DFT results

compound, symmetry, theory, calculated band gap [eV]
ordered Zn0.25Hg0.75Te, #160, optB86b-vdW, 0.0
PdMoW2, #123, LDA (VWN), 0.0
PdRh2Zr, #123, LAK, 0.0
Cd4HgSSe4, #44, CAM-B3LYP, 3.5